* a-InGaZnO₄ model prepared by cooling at 3 K/ps, In atom (bonded to 5 O; 3.65 Å from the defect) at an O vacancy (charge 0; the missing O was bonded to 1 Ga and 2 Zn; nearest metals Zn at 1.5 Å, Ga at 1.7 Å, Zn at 1.9 Å, Zn at 3.2 Å and Zn at 3.5 Å): r²SCAN (remark: not checked against measurements; a learned potential made the glass; with the core hole its sign may differ) initial-state In 1s core-level shift (CLS) from the mean In binding energy in the defect-free film -0.05 eV, initial-state indium 1s core-electron binding energy minus that of the same atom without the defect 0.00 eV